First-principles data

Calculations on the initial uptake of HfCl4 after the inhibitor diethyl sulfide (100 Pa; a full layer wherever it stays) on bare Cu(111) versus amorphous SiO2 with 4.1 OH per nm² (precursor at 10 Pa) with transition-state theory on r2SCAN+rVV10 (no better than guessing on published processes) (remark: this method missed its lab check on sticking probabilities; first steps on ideal surfaces, not a film's selectivity; one patch of a glass that a learned potential made; the limits are for a further step that takes 1 s or no time; the slab has a lower form; this approach missed its lab check on selectivity; uptake on Cu(111) is rough) yield a lower bound on the orders of magnitude by which uptake is faster on Cu(111) than on SiO2 at 150 °C of -3.0, a lower bound on the orders of magnitude by which uptake is faster on Cu(111) than on SiO2 at 250 °C of -7.5, a lower bound on the orders of magnitude by which uptake is faster on Cu(111) than on SiO2 at 350 °C of -7.1, an upper limit of the common logarithm of the uptake rate on Cu(111) divided by that on SiO2, 150 °C of 0.0, an upper limit of the common logarithm of the uptake rate on Cu(111) divided by that on SiO2, 250 °C of 0.0 and an upper limit of the common logarithm of the uptake rate on Cu(111) divided by that on SiO2, 350 °C of 0.0.